{"formula": "a-InGaZnO4 (cooling rate 270 K/ps)", "case": "In atom (neighbours O at 2.07, 2.07, 2.18, 2.21, 2.43 and 2.43 Å; nearest metal Zn at 2.93 Å; 7.57 Å from the defect) at an O vacancy holding one H (charge 0; as H on metal; the missing O was bonded to 2 In and 2 Zn; nearest metals Zn at 1.7 Å, Zn at 1.7 Å, In at 2.7 Å, Ga at 3.0 Å and In at 3.2 Å)", "xc": "r2SCAN meta-GGA", "remark": "a learned potential made the glass; the structure isn't a minimum in HSE06; it may ionize in a larger cell; this form is never the stable one in HSE06", "net s spin on the atom (in its PAW sphere) [electrons]": 0.002, "net p spin on the atom (in its PAW sphere) [electrons]": 0.000, "net d spin on the atom (in its PAW sphere) [electrons]": 0.000}
{"formula": "amorphous In-Ga oxide (In:Ga = 3:1)", "case": "O atom (neighbours In at 2.07 Å (which has 5 O), In at 2.09 Å (6 O), In at 2.14 Å (5 O); 3.36 Å from the defect) at an O vacancy (charge +1; the missing O was bonded to 1 In and 2 Ga; nearest metals Ga at 1.7 Å, In at 2.1 Å, Ga at 2.1 Å, Ga at 3.2 Å and In at 3.2 Å)", "xc": "r2SCAN meta-GGA", "remark": "a learned potential made the glass; this form is never the stable one in HSE06", "net s spin on the atom (in its PAW sphere) [electrons]": 0.006, "net p spin on the atom (in its PAW sphere) [electrons]": 0.055}
{"formula": "amorphous mixed oxide of indium, gallium and zinc in the atomic proportions 3:2:1", "case": "In atom (neighbours O at 2.11, 2.12, 2.13 and 2.23 Å; nearest metal Ga at 3.09 Å; 1.96 Å from the defect) with the most spin in its sphere at an O vacancy (charge +1; the missing O was bonded to 1 In, 2 Ga and 1 Zn; nearest metals In at 2.0 Å, Ga at 2.0 Å, Zn at 2.5 Å, Ga at 2.5 Å and Ga at 3.5 Å)", "xc": "HSE06 on r²SCAN geometries", "remark": "a learned potential made the glass; this form is never the stable one in HSE06", "net s spin on the atom (in its PAW sphere) [electrons]": 0.065, "net p spin on the atom (in its PAW sphere) [electrons]": 0.072, "net d spin on the atom (in its PAW sphere) [electrons]": 0.012}
{"formula": "amorphous mixed oxide of indium, gallium and zinc in the atomic proportions 1:4:1", "case": "O atom (neighbours Ga at 1.82 Å (which has 3 O), Ga at 1.99 Å (5 O), In at 2.18 Å (5 O); 5.64 Å from the defect) at an O vacancy holding one H (charge 0; as H on metal; the missing O was bonded to 1 In, 1 Ga and 2 Zn; nearest metals Zn at 1.7 Å, Zn at 1.9 Å, Ga at 2.2 Å, In at 2.4 Å and Ga at 3.5 Å)", "xc": "r2SCAN meta-GGA", "remark": "a learned potential made the glass; this form is never the stable one in HSE06", "net s spin on the atom (in its PAW sphere) [electrons]": 0.005, "net p spin on the atom (in its PAW sphere) [electrons]": 0.086}
{"formula": "amorphous mixed oxide of indium, gallium and zinc in the atomic proportions 1:2:1", "case": "In atom (neighbours O at 2.08, 2.09, 2.16, 2.18 and 2.25 Å; nearest metal Ga at 3.18 Å; 4.52 Å from the defect) at an O vacancy (charge +1; the missing O was bonded to 1 In, 2 Ga and 1 Zn; nearest metals Ga at 1.8 Å, In at 1.9 Å, Ga at 2.5 Å, Zn at 2.6 Å and Ga at 3.8 Å)", "xc": "r2SCAN meta-GGA", "remark": "a learned potential made the glass; this form is never the stable one in HSE06", "net s spin on the atom (in its PAW sphere) [electrons]": 0.003, "net p spin on the atom (in its PAW sphere) [electrons]": 0.001, "net d spin on the atom (in its PAW sphere) [electrons]": 0.000}
{"formula": "amorphous In-Ga-Zn oxide (In:Ga:Zn = 2:3:1)", "case": "In atom (neighbours O at 2.06, 2.17, 2.25 and 2.25 Å; nearest metal Zn at 2.94 Å; 3.85 Å from the defect) with the most spin in its sphere at an O vacancy holding one H (charge 0; as H on metal; the missing O was bonded to 1 In and 2 Ga; nearest metals In at 2.0 Å, Zn at 2.2 Å, In at 3.1 Å, Ga at 3.2 Å and Ga at 3.2 Å)", "xc": "LAK on r²SCAN geometries", "remark": "a learned potential made the glass; this form is never the stable one in HSE06", "net s spin on the atom (in its PAW sphere) [electrons]": 0.145, "net p spin on the atom (in its PAW sphere) [electrons]": 0.092, "net d spin on the atom (in its PAW sphere) [electrons]": 0.006}
{"formula": "amorphous mixed oxide of indium, gallium and zinc in the atomic proportions 1:3:2", "case": "O atom (neighbours Ga at 1.85 Å (which has 4 O), Ga at 1.85 Å (3 O), Zn at 1.98 Å (4 O); 2.8 Å from the defect) at an O vacancy holding one H (charge 0; as H on metal; the missing O was bonded to 2 Ga and 1 Zn; nearest metals Ga at 1.7 Å, Zn at 2.0 Å, Ga at 2.8 Å, Ga at 3.3 Å and Ga at 3.3 Å)", "xc": "HSE06 on r²SCAN geometries", "remark": "a learned potential made the glass; it may ionize in a larger cell; this form is never the stable one in HSE06", "net s spin on the atom (in its PAW sphere) [electrons]": 0.009, "net p spin on the atom (in its PAW sphere) [electrons]": 0.059}
{"formula": "amorphous mixed oxide of indium, gallium and zinc in the atomic proportions 3:1:1", "case": "In atom (neighbours O at 2.08, 2.10, 2.11, 2.16, 2.29 and 2.58 Å; nearest metal Zn at 2.92 Å; 4.84 Å from the defect) at an O vacancy (charge +1; the missing O was bonded to 3 In; nearest metals In at 1.9 Å, In at 2.1 Å, In at 2.7 Å, Zn at 3.2 Å and In at 3.6 Å)", "xc": "HSE06 on r²SCAN geometries", "remark": "a learned potential made the glass; this form is never the stable one in HSE06", "net s spin on the atom (in its PAW sphere) [electrons]": 0.001, "net p spin on the atom (in its PAW sphere) [electrons]": 0.001, "net d spin on the atom (in its PAW sphere) [electrons]": 0.001}